DFT results

AlZr2N MAX phase, Si interstitial by DFT (r2SCAN) => binding energy E_b of one inserted Si atom 0.73 eV, partial atomic volume of a single added Si atom 4.8 Å³, change in total cell magnetisation on addition of one silicon atom 0.00 Bohr magnetons
Ga2Co (P4/mmm, #123), (100) slab by DFT (r2SCAN) => γ_surf 1.25 J m-2
K4ZrS4 (P42/nmc) by r²SCAN+rVV10 => net spin moment 0.00 Bohr magnetons per atom
GaFeBi2O6 (R3, #146) by hybrid DFT (HSE06) => theoretical minimum direct energy gap 3.48 eV
C2H4B2O2 (C2/c) by r²SCAN+rVV10 => net spin moment 0.00 Bohr magnetons per atom
HgIn4Te3 (P21/m) by r²SCAN+rVV10 => theoretical E_g 0.00 eV
Pt2MgSc3 (Fd-3m, #227) by DFT (r2SCAN) => V/N 19.1 Å^3/atom
Sr2LiGe2 (P4/mbm, #127) by DFT (r2SCAN) => bulk modulus B_0 34 GPa
cubic antiperovskite PbSr3O, (100) slab by DFT (r2SCAN) => r2SCAN-calculated energy of nondissociative adsorption of NH3 -0.61 eV
SnPbO4 (Cmmm, #65) by the study of doping limits (r²SCAN, against HSE06's band edges) => n-type pinning energy below the CBM -2.43 eV
orthorhombic Cr2B, (011) slab, no spin by DFT (r2SCAN) => γ_surf 3.59 J m-2
Zn3Pt2Sr3 (Cmcm, #63), (010) slab by DFT (r2SCAN) => work function φ 2.27 eV
Cu3Ni4Si (I4/mmm, #139) by DFT (r2SCAN) => ρ_calc 8.72 g/cm3, energy relative to competing phases 53 meV per atom, cohesive energy E_c 4.54 eV per atom, N(E_F) 0.39 per eV per atom
MoVO2 (Pc, #7) by r²SCAN+U => energy to create one oxygen vacancy on a crystal facet 5.23 eV
ZnCdGe2P4 (I-4, #82) by DD-RSH-CAM with spin-orbit coupling => theoretical E_g 1.90 eV
Zn2ScGe (P4/mmm, #123) by DFT (r2SCAN) => surface energy for the energetically favored orientation and termination 0.81 J m-2
K2Sc2B2TeO10 (P21/c) by DFT (r2SCAN) => enthalpy of formation -2.56 eV per atom
Mn2CaF6 (P-31m, #162), (11-20) slab by DFT (r2SCAN) => γ_surf 0.60 J m-2
SiTeS (P21/c, #14), substitutional Ir on the Si site by the study of a defect (r²SCAN+rVV10, against HSE06's band edges) => formation energy of the defect with the Fermi level at mid-gap, under growth conditions that favour it 3.41 eV
CaSiB2O6 (R-3, #148) by r²SCAN+U, scaled to measurement => Mn²⁺ emission energy (r2SCAN+U) 2.34 eV
ordered Ge0.5Si0.5O2 (Cmcm, #63) by hybrid DFT (HSE06) => enthalpy of formation -2.13 eV per atom
PtBa2Te (Fm-3m, #225) by DFT (r2SCAN) => electronic contribution to the dielectric constant from r2SCAN 11.07
BaV3O8 (P21/m) by hybrid DFT (HSE06) => theoretical minimum direct energy gap 3.00 eV
Sn3Rh7 (C2/m, #12) by RPBE => energy of hydrogen adsorption with the revised Perdew–Burke–Ernzerhof (RPBE) functional -0.46 eV, ΔE_ads(OH) at the RPBE level 0.55 eV
zinc-blende AlP (F-43m), interstitial N by r²SCAN, against HSE06's band edges => donor energy level below the bottom of the conduction band 1.79 eV, acceptor transition level relative to the valence band maximum 1.70 eV, energy separation between the deepest defect level and the nearest band edge 0.59 eV
Ta11HfSi24 (C2, #5), (100) slab by DFT (r2SCAN) => γ_surf 2.32 J m-2
BeZnSi2N4 (I-4, #82) by TASK => theoretical direct–fundamental bandgap difference (TASK) 0.19 eV
Y4MgCdGe4 (P4/mbm) by DFT (r2SCAN) => V/N 22.4 Å^3/atom
InBiTe (Pnma, #62) by r²SCAN+rVV10 => net spin moment 0.00 Bohr magnetons per atom
IrErP (I41md, #109), H interstitial by DFT (r2SCAN) (remark: 4f moments left out) => binding energy E_b of one inserted H atom 0.20 eV, partial atomic volume of a single added H atom 1.5 Å³, change in total cell magnetisation on addition of one hydrogen atom 0.00 Bohr magnetons
Lu7Y8CoO32 (Cm, #8) by hybrid DFT (HSE06) => theoretical E_g 2.65 eV
Y2SiTe (R-3m, #166) by DFT (r2SCAN) => bulk modulus B_0 64 GPa